Simulation summary

formula  system  functional  remark  log10 of the prefactor of the reaction from the adsorbed state in s⁻¹ at 250 °C  base-10 logarithm of the unimolecular rate constant from the adsorbed state in s⁻¹ at 250 °C
bare (110) face of molybdenum  reaction MoO2Br2 → MoOBr2* + O*, lateral cell area 1.12 nm², under 10 Pa of gas  transition-state theory on r2SCAN+rVV10  this method missed its lab check on sticking probabilities; a higher saddle may lie on the way; a structure isn't fully relaxed; an unconfirmed saddle; the adsorbed molecule has a nearly broken bond; with estimated vibrations  12.9  11.6